Crystal	Space group	System	Functional	Remark	Defect formation energy [eV]
InGa3N4	P63mc	neutral Ga vacancy, 32-atom cell, from the pure elements	MACE-MPA-0 (machine-learned potential)	-	6.3
HfZrTiN3	No. 156	neutral nitrogen vacancy (next to 3 Ti and 3 Zr), 24-atom supercell, referenced to the pure elements	GGA-PBE	-	2.9
YRh3C	No. 221	neutral yttrium vacancy, 40-atom supercell, referenced to the pure elements	r²SCAN	-	4.8
InAl2Sb3	No. 156	neutral antimony vacancy (next to 4 Al), 24-atom supercell, referenced to the pure elements	GGA-PBE	-	3.2
CdSnO3	No. 12	neutral tin vacancy, 30-atom supercell, referenced to the pure elements	GGA-PBE	doubtful: it includes the strain energy of another functional's geometry	9.8
GeSi7	Pm	neutral Si vacancy (site 4 of 7), 32-atom cell, Ge-rich	AM05	doubtful: it includes the strain energy of another functional's geometry	3.6
PtPdSi2	No. 11	neutral silicon self-interstitial, 32-atom supercell, referenced to the pure elements	GGA-PBE	doubtful: it includes the strain energy of another functional's geometry	4.7
Al2PAs	No. 160	neutral phosphorus self-interstitial, in-plane biaxial strain of -1%, (0001) orientation (pseudocubic {111}), 28-atom simulation cell, elemental phases as reference	rSCAN	doubtful: it includes the strain energy of another functional's geometry	3.5
Cd4MnTe5	No. 82	neutral antisite cadmium on the tellurium sublattice (next to 4 Cd), 30-atom supercell, referenced to the pure elements	GGA-PBEsol	-	3.0
SiSe2	No. 72	neutral selenium self-interstitial, Si-rich case, periodic cell with 48 atoms	SevenNet-l3i5+D3(BJ) (machine-learned potential)	-	1.3
RhNiAs	No. 129	neutral arsenic vacancy, 24-atom supercell, referenced to the pure elements	PET-OMat-S (machine-learned potential)	-	3.0
SnC	No. 186	neutral tin self-interstitial, Sn-rich case, periodic cell with 36 atoms	LDA	doubtful: it includes the strain energy of another functional's geometry	6.4